Calculated properties

formula & symmetry & system & theory & remark & result \\
\hline
CdRaSbF & P4/nmm & point defect Cd_Sb×, 32-atom cell & DD-RSH-CAM & doubtful & total spin moment per cell 1 μB; largest local magnetic moment (spin contribution) 0.075 μB \\
LiLaGe2 & Pnma & Si substituting for Ge (4-fold site), 1 in 16 & DFT-PBEsol & - & substitution energy 0.20 eV \\